Computed values

compound, space group, case, method, remark, surface energy γ [J/m2]
tetragonal OsAl3 intermetallic, P4_2/mnm, (111) slab, r2SCAN, may be polar, 1.79
HgCrTeO6, C2/c, (11-2) surface, r2SCAN, -, 0.52